First-principles data

Compound	Symmetry	System	Functional	Mean nearest-neighbour (NN) spacing [Å]	Distance between the top and bottom atomic planes of the slab [Å]	Minimum nearest-neighbour distance [Å]
L11 PtCu	R-3m	(10-10) surface, 3.9 Å film	DFT (PBE)	2.557	2.538	2.537